Computed values

glassy SiBaAlO<sub>x</sub>N<sub>y</sub> (Si:Ba:Al = 66:18:16, O:N = 41:59)
functional: r²SCAN+rVV10
remark: a learned potential made the glass
average Born dynamical charge of aluminum: 2.68 e
average Born dynamical charge of barium: 2.71 e
average Born dynamical charge of nitrogen: -2.31 e
average Born dynamical charge of oxygen: -2.01 e
average Born dynamical charge of silicon: 3.06 e

glassy Se<sub>0.8</sub>As<sub>0.2</sub>
functional: r²SCAN+rVV10
remark: a learned potential made the glass
average Born dynamical charge of arsenic: 1.70 e
average Born dynamical charge of selenium: -0.42 e